Simulation summary

## amorphous InGaZnO4, O atom (bonded to 1 In and 2 Ga; to 1 In and 3 Ga without the defect; 1.78 Å from the defect) at an O vacancy (charge +2; the missing O was bonded to 2 Ga and 1 Zn; nearest metals Ga at 2.3 Å, Zn at 2.4 Å, Ga at 2.4 Å, Ga at 3.1 Å and In at 3.5 Å)
DFT-r2SCAN results
remark: not checked against measurements; a learned potential made the glass; without the cell's charged background, about 0.2 eV higher per unit of positive charge; with the core hole its sign may differ
initial-state O 1s binding-energy shift (relative to its element's mean in the defect-free film): 0.16 eV
initial-state O 1s binding-energy shift (relative to the same atom without the defect): 0.42 eV